Calculated properties

GGA-PBE gives a (1 0 0)-oriented cubic germanium monotelluride surface (6.0 Å thick film) an electron affinity χ of 3.3 eV. In the lab, GeTe (R3m) shows an electron affinity of 4.2 eV (2e+20 carriers per cm³, from Al-Al2O3-GeTe junction, tunnelling). GGA-PBEsol predicts that the (010) surface of HfZrO4 (Pc) (15.9 Å film) has an electron affinity χ of 3.5 eV. HSE06@PBE predicts that the (11-20) surface of LiYS2 (R-3m) (5.8 Å film) has an electron affinity χ of 2.6 eV. GGA-PBE predicts that a (0 0 1)-oriented silver pertechnetate surface (I4₁/a) (8.3 Å thick film) has an electron affinity χ of 5.7 eV. GGA-PBEsol predicts that a (0 0 1)-oriented GaAlS₃ surface (C2/m) (20.3 Å thick film) has an electron affinity χ of 5.3 eV. WC gives a (112̄0)-oriented Al₂PAs surface (R3m) (3.9 Å thick film) an electron affinity χ of 4.0 eV. HSE06 predicts that a (112̄0)-oriented InAlSbBi surface (R3m) (9.2 Å thick film) has an electron affinity χ of 3.7 eV. LDA predicts that a sheet of MoSTe (Cm) (3 layers) (remark: doubtful) has an electron affinity χ of 4.3 eV. HSEsol gives a (1 1 0)-oriented c-boron nitride surface (9.0 Å thick film) an electron affinity χ of 3.9 eV. When BN (cubic, F-43m) is measured, the electron affinity is -0.3 eV. GGA-PBE predicts that a (1 1 0)-oriented niobium monophosphide surface (I4₁md) (8.2 Å thick film) has an electron affinity χ of 3.9 eV. GGA-PBE predicts that a (112̄0)-oriented Li₂TaNbO₆ surface (R3̄) (5.2 Å thick film) (remark: doubtful: the cells may differ in a second way, such as a distortion that only some of them made, so their differences needn't come from the stated change) has an electron affinity χ of 3.0 eV. r²SCAN predicts that a (0 1 0)-oriented alpha-lead difluoride surface (7.7 Å thick film) has an electron affinity χ of 1.9 eV. r²SCAN predicts that a (1 0 0)-oriented Al₃PAs₂ surface (I4̄m2) (9.9 Å thick film) has an electron affinity χ of 4.6 eV. HSE03 predicts that a (0 0 1)-oriented aluminium tantalate surface (C2/m) (6.1 Å thick film) has an electron affinity χ of 2.0 eV. LDA gives a (0 0 1)-oriented HfSnO₄ surface (P2₁/c) (10.7 Å thick film) an electron affinity χ of 4.8 eV. LDA predicts that a (0001) surface slab of trisilicon tetranitride (≈7 Å thick, N → P substitution at the outermost N sites) has an electron affinity χ of 4.6 eV. GGA-PBE gives the (0001) surface of TiC (P63/mmc) (4.3 Å film) an electron affinity χ of 3.5 eV. r²SCAN predicts that a (0001)-oriented quartz-type germanium oxide surface (9.5 Å thick film) has an electron affinity χ of 4.5 eV. revPBE+D3(BJ) predicts that a (0 1 0)-oriented LiSbSe₂ surface (P2₁/m) (8.6 Å thick film) has an electron affinity χ of 4.4 eV. HSE06@PBE gives the (100) surface of rutile MgF2 (P42/mnm) (9.3 Å film) an electron affinity χ of 2.6 eV. r²SCAN predicts that a sheet of 2H-SnS2 (P-3m1) (4 layers) has an electron affinity χ of 5.2 eV. When SnS2 (P-3m1) is measured, the electron affinity is 4.2 eV. HSE06 gives a (112̄0)-oriented HgZnSeTe surface (R3m) (8.6 Å thick film) an electron affinity χ of 4.1 eV. GGA-PBEsol gives a (0 1 0)-oriented GaAl₃N₄ surface (Cm) (4.7 Å thick film) an electron affinity χ of 3.6 eV. r2SCAN+D3(BJ) gives a 2D slab of W₂Se₃S (Cm) (thickness 1 layer) an electron affinity χ of 3.6 eV. HSE06@PBE predicts that a 2D slab of Hf₃ZrS₈ (P2/m) (thickness 1 layer) has an electron affinity χ of 4.8 eV. HSE03 predicts that a (1 0 0)-oriented In₂GaAs₃ surface (I4̄m2) (6.3 Å thick film) has an electron affinity χ of 4.5 eV. GGA-PBE gives a (112̄0)-oriented CdZnTe₂ surface (P3m1) (9.0 Å thick film) an electron affinity χ of 3.7 eV. r²SCAN predicts that a 2D slab of Ge₂AsP has an electron affinity χ of 3.8 eV. PW91 gives the (10-10) surface of In5GaP6 (P31m) (18.7 Å film) an electron affinity χ of 4.2 eV. revTPSS predicts that a (100) surface slab of In₂AlN₃ (ca. 10 Å thick, in the ordered crystal's own setting, outermost In sites occupied by Sb) has an electron affinity χ of 3.2 eV. HSE06@PBE gives a (1 0 0)-oriented SnSi₃ surface (P2/m) (5.7 Å film with H-terminated surfaces) an electron affinity χ of 3.2 eV. GGA-PBEsol predicts that a (112̄0)-oriented Si₂CGe surface (P3m1) (3.5 Å thick film) has an electron affinity χ of 4.5 eV.